Computed values

We ran DFT-HSE06 on rhombohedral TiGeO3 (No. 148) and found that its calculated layer band gap is 2.71 eV.

When monoclinic WSn3O6 (No. 15) is calculated with DFT-HSE06, the calculated layer band gap is 2.64 eV.

We ran r2SCAN+rVV10 on monoclinic MoNbSe5 (No. 11) and found that its calculated layer band gap is 0.00 eV.

When rhombohedral PaOBrCl (No. 160) is calculated with r2SCAN+rVV10, the calculated layer band gap is 0.05 eV and the calculated layer band gap with spin-orbit coupling is 0.00 eV.